Computed values

α-cristobalite SiO₂(101) surface with 4.9 single silanol groups per nm², band of the O-H stretch of hydrogen-bonded OH bonded to Hf and Si (mixed with the O-H stretch of hydrogen-bonded OH bonded to Si; one mode per cell) at the reacting site after the step O-HfI3* + H2O → O-HfI2(OH)* + HI (earlier: HfI4 binds at O-H and loses I as HI), lateral cell size 1.6 nm² by r2SCAN+rVV10 (remark: such values missed their lab check in r2SCAN+rVV10; the product may have lower forms; rough for a hydrogen-bonded group) → anharmonic frequency (Morse estimate) 3300 1/cm
clean monoclinic HfO₂(001) slab, Cl atom (in Cl3Si; bonded to Si; one of 2 alike) of reacted SiCl4 (split into Cl3Si (on Hf and O) and Cl (on Hf)), θ = 0.95 nm⁻² by PBEsol ΔSCF on r2SCAN+rVV10 geometries (remark: not checked against measurements; the surface is metastable, as it has a lower form; includes a rearrangement of the slab; other products may be lower) → E_B(Cl 2p3/2) − E_B(Cl 2p3/2, Cl bonded to Si in SiCl₄ gas) -0.69 eV
dissociation of adsorbed (CH₃)₃CNH₂ into adsorbed CH₃C(CH₂)(CH₃)NH₂ and H on CO-precovered Ru(0001) (7.9 CO per nm²), simulation cell of 1.02 nm² in the surface plane by harmonic transition-state theory on optB88-vdW//rev-vdW-DF2 (remark: the same calculation in rev-vdW-DF2 missed its lab check on clean surfaces' barriers; any barrier to entering the layer is left out; may be too fast, as any rise to the separated fragments isn't counted) → common logarithm of the reaction probability per surface collision from the gas phase at 300 °C, layer blocking not included 0.0
Ge(100)-(2×1), with one I on each dimer atom, etch step (*Ge)2(*GeI)GeI + HCl(g) → (*Ge)2GeICl + *GeHI (HCl breaking the Ge-Ge dimer bond), 1.28 nm² cell by r2SCAN+rVV10 → difference in outward supercell dipole between the transition state and the starting surface (TS minus surface) -0.08 e Å, transition-state Hirshfeld charge of the reacting chlorine atom -0.21 e, transition-state Hirshfeld charge of the reacting hydrogen atom -0.04 e, out-of-plane dipole change per cell with the reaction products still adsorbed (relative to the surface before reaction, positive outwards) -0.03 e Å
α-alumina, rhodium in an interstitial position (Rhᵢ), charge 0, spin 1/2, about C1 symmetry, nucleus: Rh with 5 O at 2.03 to 2.41 Å and 1 Al at 2.16 Å, part of the defect and with the most spin by DD-PBE0 on HSE06 geometries (remark: transition-metal guests' couplings missed their lab check; the orbital term is left out, and may be large) → isotropic ¹⁰³Rh hyperfine coupling a 114 MHz, anisotropic ¹⁰³Rh hyperfine constant b (A∥ = a + 2b) 25.4 MHz